Within r2SCAN, an O atom (bonded to 1 In and 3 Zn; 3.03 Å from the defect) at an O vacancy holding one H (charge -1; as H on metal; the missing O was bonded to 2 In and 1 Zn; nearest metals Zn at 1.4 Å, Ga at 1.5 Å, In at 2.4 Å, Zn at 2.9 Å and Zn at 3.5 Å) in amorphous InGaZnO4 (cooled at 3 K/ps) (remark: not checked against measurements; a learned potential made the glass; metals trap two of the electrons, and in HSE06 such forms are almost never as stable as charge +1; without the cell's charged background, about 0.2 eV higher per unit of positive charge; with the core hole its sign may differ) is found to have an initial-state O 1s binding-energy shift (relative to its element's mean in the defect-free film) of -0.14 eV and an initial-state O 1s binding-energy shift (relative to the same atom without the defect) of 0.15 eV.